As_S (site 1 of 2) in ScUS3 (Cmcm) (16.7% As) was studied in SOGGA, where its density of states within about 0.4 eV of the Fermi level equals 1.257 states/eV per atom, its spin polarisation near the Fermi level equals 81.66 %, its net spin moment of the cell equals 4.249 μB and its largest spin moment on one atom equals 2.101 μB.

A neutral Ti-on-Ba antisite in Ba2TiRuO6 (I4/mmm) (30-atom cell) was studied in BLYP, where its density of states within about 0.4 eV of the Fermi level equals 0.304 states/eV per atom, its spin polarisation near the Fermi level equals -48.90 %, its net spin moment of the cell equals 3.996 μB and its largest spin moment on one atom equals 1.143 μB.